Simulation summary

LDA predicts that 10H-silicon carbide (P3m1, #156) has a calculated band gap of 2.03 eV. When SiC (4H, P63mc) is measured, the band gap is 3.25 eV (298 K).
LDA gives monoclinic TiW3 (C2/m, #12) a calculated band gap of 0.00 eV.
AM05 predicts that La2MgZnN (P4/mmm) (at 4.5 GPa) has a calculated band gap of 0.00 eV.
LMBJ predicts that orthorhombic BeHgCdSe3 (Imm2, #44) has a calculated band gap of 1.46 eV.
PBEsol predicts that V4MnOs5 (Amm2) has a calculated band gap of 0.00 eV.
HSE06 predicts that monoclinic InGa3AsSb3 (Cm, #8) (at 1.5 GPa) has a calculated band gap of 0.00 eV.
r2SCAN predicts that rhombohedral La2CrNiO6 (R-3, #148) (remark: doubtful: the run may have ended in a false, metastable or unconverged electronic or spin state) has a calculated band gap of 0.00 eV.
PBEsol predicts that rhombohedral Rb2MgC2O6 (R-3m, #166) has a calculated band gap of 4.15 eV.
HSE06 gives monoclinic CdAlSiN3 (P2_1, #4) (+3% biaxial strain in the (100) plane, other dimensions held) a calculated band gap of 2.98 eV.
AM05 gives rhombohedral CdZn3Pb2O8 (R-3m, #166) a calculated band gap of 0.00 eV.
TM predicts that orthorhombic TaNb2Cr2Mo (Cmmm, #65) (+2.4% biaxial strain in the (010) plane, other dimensions held) has a calculated band gap of 0.00 eV.
HSE06 gives tetragonal LaAgMg4In (P4/mmm, #123) a calculated band gap of 0.00 eV.